Simulation summary

We ran TASK on H_i near a-SiO₂ on β-Ga₂O₃(010) (1.6 Å inside a-SiO₂ from interface 2, coordinated by 1 O (q = +1) or 1 Ga (q = -1)) (remark: one site in one model; a metastable level in HSE06; the H stays a proton, with its electrons on the stack's own atoms; the same calculation in HSE06 missed its lab check) and found that its Fermi-level position of the +1/0 charge-state crossover above the β-Ga₂O₃ VBM is 3.60 eV.